Q: What does r2SCAN give for GaInMoO₆ (P4₂nm)?
A: The field gradient Vzz (In) is -6.05 ×10²¹ V/m², the field gradient's asymmetry (In) is 0.78, the quadrupole coupling size (In) is 113 MHz, the highest NQR line (In) is 17.9 MHz, the field gradient Vzz (Ga) is -1.38 ×10²¹ V/m² and the field gradient's asymmetry (Ga) is 0.62.

Q: What does r2SCAN give for AgZnSn (C2/m)?
A: The field gradient Vzz (Ag) is -4.50 ×10²¹ V/m², the field gradient's asymmetry (Ag) is 0.99, the field gradient Vzz (Zn) is 1.02 ×10²¹ V/m², the field gradient's asymmetry (Zn) is 0.53, the quadrupole coupling size (Zn) is 3.00 MHz and the highest NQR line (Zn) is 0.858 MHz.

Task: estimate the r2SCAN result for NbO₄Zr (P2₁/c).
Answer: field gradient Vzz (Zr) 8.66 ×10²¹ V/m², field gradient's asymmetry (Zr) 0.01, quadrupole coupling size (Zr) 36.9 MHz, highest NQR line (Zr) 11.1 MHz, field gradient Vzz (Nb) -4.86 ×10²¹ V/m² and field gradient's asymmetry (Nb) 0.36

Q: What does r2SCAN give for MnScZn₁₁ (C2/m)?
A: The field gradient Vzz (Sc) is -1.70 ×10²¹ V/m², the field gradient's asymmetry (Sc) is 0.67, the quadrupole coupling size (Sc) is 9.06 MHz, the highest NQR line (Sc) is 1.85 MHz, the field gradient Vzz (Mn) is -1.52 ×10²¹ V/m² and the field gradient's asymmetry (Mn) is 0.57.

Q: What does r2SCAN give for CaFHO (Pmn2₁)?
A: The field gradient Vzz (Ca) is 1.64 ×10²¹ V/m², the field gradient's asymmetry (Ca) is 0.84, the quadrupole coupling size (Ca) is 1.61 MHz, the highest NQR line (Ca) is 0.319 MHz, the field gradient Vzz (O) is 12.2 ×10²¹ V/m² and the field gradient's asymmetry (O) is 0.00.

Q: What does r2SCAN give for La12ZrCo7 (R-3)?
A: The field gradient Vzz (Zr) is 8.10 ×10²¹ V/m², the field gradient's asymmetry (Zr) is 0.00, the quadrupole coupling size (Zr) is 34.5 MHz and the highest NQR line (Zr) is 10.3 MHz.

Task: estimate the r2SCAN result for SnZn₃ (P1̄).
Answer: field gradient Vzz (Sn) 4.86 ×10²¹ V/m² and field gradient's asymmetry (Sn) 0.14

Q: What does r²SCAN+rVV10 give for Br₄KRb₂Tl (P2/m)?
A: The field gradient Vzz (K) is 0.29 ×10²¹ V/m², the field gradient's asymmetry (K) is 0.11, the quadrupole coupling size (K) is 0.420 MHz, the highest NQR line (K) is 0.211 MHz, the field gradient Vzz (Tl) is 1.18 ×10²¹ V/m² and the field gradient's asymmetry (Tl) is 0.71.

Task: estimate the r2SCAN result for ordered Sr₀.₂₅Ca₀.₇₅Pd₂ (R3m).
Answer: field gradient Vzz (Sr) 0.19 ×10²¹ V/m², field gradient's asymmetry (Sr) 0.00, quadrupole coupling size (Sr) 1.42 MHz and highest NQR line (Sr) 0.237 MHz

Q: What does r²SCAN+rVV10 give for Ba₂Bi₃In (Pnma)?
A: The field gradient Vzz (In) is -4.75 ×10²¹ V/m², the field gradient's asymmetry (In) is 0.79, the quadrupole coupling size (In) is 88.7 MHz and the highest NQR line (In) is 14.0 MHz.

Q: What does r2SCAN give for Pd₉Ta₂Zn (P4/mmm)?
A: The field gradient Vzz (Ta) is 0.81 ×10²¹ V/m², the field gradient's asymmetry (Ta) is 0.00, the quadrupole coupling size (Ta) is 61.9 MHz, the highest NQR line (Ta) is 13.3 MHz, the field gradient Vzz (Zn) is 0.70 ×10²¹ V/m² and the field gradient's asymmetry (Zn) is 0.00.

Q: What does r2SCAN give for ScHfRuCu (P4mm)?
A: The field gradient Vzz (Sc) is -0.58 ×10²¹ V/m², the field gradient's asymmetry (Sc) is 0.00, the quadrupole coupling size (Sc) is 3.08 MHz, the highest NQR line (Sc) is 0.661 MHz, the field gradient Vzz (Hf) is 4.79 ×10²¹ V/m² and the field gradient's asymmetry (Hf) is 0.00.